Calculated properties

Ag<sub>3</sub>Sn(001)/BeS(110)
functional: r2SCAN+rVV10
remark: this method failed a lab check: work of separation
work of separation: 0.360 J/m²

orthorhombic PTi<sub>3</sub>(101) [Pnma, no. 62]
functional: GGA-PBEsol
work function: 3.69 eV

KBr(100)/GeAsSe(001)
functional: r2SCAN+rVV10
work of separation: 0.202 J/m²
shortest distance across: 3.47 Å
interface dipole: -0.294 eV

NiAl(110)/tetragonal GeO<sub>2</sub>(100), coincidence cell 2
functional: r2SCAN+rVV10
shortest distance across: 1.82 Å
interface dipole: -1.06 eV

InPt/a-Al<sub>2</sub>O<sub>3</sub> interface
functional: r2SCAN with HSE06 band edges
remark: a learned potential made the glass; doubtful
hole barrier: 4.11 eV

Fm-3m KCl(110) on F-43m SiGe(110)
functional: r2SCAN+rVV10 with HSE06 band edges
valence offset (film less substrate): -3.54 eV
conduction offset (film less substrate): 2.05 eV

I4mm BaSrTi2O6(100) [perovskite (110)] on F-43m GaN(110)
functional: r2SCAN+rVV10
work of separation: 1.92 J/m²
shortest distance across: 1.88 Å

TaC(100)/Ni<sub>3</sub>C(10-14)
functional: r2SCAN+rVV10
work of separation: 3.53 J/m²
shortest distance across: 1.85 Å
contact potential: -0.715 eV

GaN/Al0.6875Ga0.3125N on GaN(0001)
functional: HSE06+SOC
electron barrier from the first layer into the second: 0.812 eV
computed first layer's gap: 3.22 eV
computed second layer's gap: 4.45 eV

β-Ga2O3/β-Al1.5Ga0.5O3 on β-Al0.5Ga1.5O3(001)
functional: a dielectric-dependent hybrid+SOC
electron barrier from the first layer into the second: 1.32 eV
computed first layer's gap: 5.15 eV
computed second layer's gap: 6.75 eV

tetragonal B<sub>2</sub>Co<sub>2</sub>Er(116) [I4/mmm, no. 139], spin-unpolarized
functional: r²SCAN
work function: 3.70 eV

Fm-3m MgO(100) on Immm K2PtS2(011)
functional: r2SCAN+rVV10
work of separation: 0.396 J/m²
shortest distance across: 2.89 Å
interface dipole: 0.598 eV

interface of In<sub>0.625</sub>Ga<sub>0.375</sub>As<sub>0.8125</sub>P<sub>0.1875</sub> with InAsP (P fraction 0.8125) on InP(001)
functional: HSE06+SOC
electron barrier from the first layer into the second: 0.197 eV
hole barrier from the first layer into the second: 0.244 eV
computed first layer's gap: 0.725 eV
computed second layer's gap: 1.17 eV

Ti<sub>2</sub>AlC(0001)/cubic C(110), coincidence cell 4
functional: r2SCAN+rVV10 with HSE06 band edges
remark: this method failed a lab check: a barrier's change between two metals on one substrate
electron barrier: 4.55 eV
hole barrier: 0.759 eV

MgSiN<sub>2</sub>(010)/AlN(11-20) heterojunction
functional: r2SCAN+rVV10 with HSE06 band edges
valence offset (film less substrate): -0.134 eV
conduction offset (film less substrate): -0.191 eV

TiO<sub>2</sub>(100) (P4<sub>2</sub>/mnm)/GdTaO<sub>4</sub>(010)
functional: r2SCAN+rVV10
work of separation: 1.39 J/m²
shortest distance across: 1.97 Å
interface dipole: 0.270 eV

In(110)/ScTaO<sub>4</sub>(110), coincidence cell 2
functional: r2SCAN+rVV10
shortest distance across: 2.33 Å
interface dipole: 0.286 eV

NbS<sub>2</sub>/monolayer α-In<sub>2</sub>Se<sub>3</sub> (octahedral In down)
functional: r2SCAN+rVV10 with HSE06 band edges
remark: this method failed a lab check: a barrier's change between two contacts, against spectra
electron barrier: 0.742 eV
hole barrier: 0.796 eV

CaF<sub>2</sub>(110)/GdTaO<sub>4</sub>(001) heterojunction, coincidence cell 3
functional: r2SCAN+rVV10 with HSE06 band edges
remark: 4f levels left out
valence offset (film less substrate): -2.55 eV
conduction offset (film less substrate): 1.34 eV

Ru(10-11)/monoclinic ZrO<sub>2</sub>(110)
functional: r2SCAN+rVV10
remark: this method failed a lab check: work of separation
work of separation: 1.92 J/m²

Pm-3m CoAl(100) on P4/mmm MnAl(001)
functional: r2SCAN+rVV10
shortest distance across: 2.44 Å
contact potential: -0.0397 eV

Fm-3m ZrO2(110) on Pbca HfO2(011)
functional: r2SCAN+rVV10 with HSE06 band edges
valence offset (film less substrate): 0.697 eV
conduction offset (film less substrate): -0.317 eV

P3221 SiO2(10-10) on R-3 MnTiO3(01-12)
functional: r2SCAN+rVV10 with HSE06 band edges
valence offset (film less substrate): -2.72 eV
conduction offset (film less substrate): 1.78 eV

Si(111)/OsSi(100), coincidence cell 2
functional: r2SCAN+rVV10
work of separation: 3.33 J/m²
shortest distance across: 2.35 Å
interface dipole: -0.117 eV

CaSe(100)/KHoS<sub>2</sub>(10-14)
functional: r2SCAN+rVV10
work of separation: 1.05 J/m²
shortest distance across: 2.82 Å
interface dipole: 0.276 eV

CdO [Fm-3m]
functional: GGA-PBEsol
shear modulus: 49 GPa
Young's modulus: 131 GPa

Os/a-Al<sub>2</sub>O<sub>3</sub> interface
functional: r²SCAN
remark: a learned potential made the glass
work function of the parted electrode: 4.92 eV
unrelaxed work of separation: 1.65 J/m²

Sc<sub>2</sub>O<sub>3</sub>(100)/SrCO<sub>3</sub>(101) heterojunction
functional: r2SCAN+rVV10 with HSE06 band edges
valence offset (film less substrate): 0.724 eV
conduction offset (film less substrate): 0.00726 eV

ZrGe/Si(110)
functional: r2SCAN with HSE06 band edges
electron barrier: 0.453 eV
hole barrier: 0.666 eV

FeCo(110)/MgO(100), coincidence cell 2
functional: r2SCAN+rVV10
remark: this method failed a lab check: work of separation
work of separation: 1.01 J/m²

Zr(10-11)/B<sub>6</sub>P(10-11)
functional: r2SCAN+rVV10
shortest distance across: 2.32 Å
interface dipole: -1.08 eV

Li<sub>2</sub>O(111)/SrMg<sub>2</sub>As<sub>2</sub>(0001) heterojunction
functional: r2SCAN+rVV10 with HSE06 band edges
valence offset (film less substrate): -2.76 eV
conduction offset (film less substrate): 2.05 eV